We ran r2SCAN ΔSCF on r2SCAN+rVV10 geometries on an O atom (bonded to H and C, and to Si of the surface) of intact adsorbed BuOH on dehydrated a-SiO2 surface carrying free OH groups (1.4 per nm²) alongside strained, exposed Si atoms (areal coverage of 0.69 per square nanometer) (remark: its lab check passed, but had no case like this; one small patch, and a learned potential made the glass; the surface is metastable, as it has a lower form) and found that its O 1s XPS binding energy referred to the vacuum level of the surface before adsorption and calibrated to a single measured peak is 541.03 eV, its O 1s relative binding energy (substrate line set to zero) is 2.86 eV, its initial-state contribution to the O 1s core-level shift relative to the substrate peak is 2.67 eV and its final-state relaxation term in BE(O 1s) − BE(substrate O 1s) is 0.19 eV.